Formula, Symmetry, Case, Method, Remark, Highest-frequency Γ mode without LO–TO splitting [cm^-1]
Co1 Ge2 Ir1 La1, I-4m2, -, PBEsol, without LO-TO splitting, 269
K3VO4, I-42m, +1% biaxial strain in the (001) plane, PBEsol, without LO-TO splitting, 813
Pd1 V1, P4/mmm, -, PBEsol, without LO-TO splitting, 241
B2 Mn2 Si1, Cmmm, -, r2SCAN, without LO-TO splitting, 967
MgCd4S3Te2, R3m, -, PBEsol, without LO-TO splitting, 294
C2 Ta1 Zr1, Pmmn, -, PBEsol, without LO-TO splitting, 650
Cd1 H6 Ir1 Na1, F-43m, -, HSE06, without LO-TO splitting, 2146
Cd2 S3 Te1 Zn2, R3m, -, PET-OMAD-S+D3(BJ) (machine-learned potential), without LO-TO splitting, 341
Al5 As1 Ga1 P5, Cm, -, GFN1-xTB (tight binding), without LO-TO splitting, 403
Al9 Mo1 Nb2, Fmmm, -, PBEsol, without LO-TO splitting, 394
As3 Mo1 Ta1 W1, R3, -, r2SCAN, without LO-TO splitting, 272
O5 S1 Sb1 Sc1 Zn2, P1, -, PBEsol, without LO-TO splitting, 645
Au1 F6 Fe1, R-3, -, MACE-MPA-0 (machine-learned potential), without LO-TO splitting, 573
Al1 Co2 Rh1, P4/mmm, -, HISS, without LO-TO splitting, 312
ScPS2Se2, C2, -, r2SCAN+D3(BJ), without LO-TO splitting, 571
Al3 In2 Pd1 Y3, P-62m, -, PBEsol, without LO-TO splitting, 313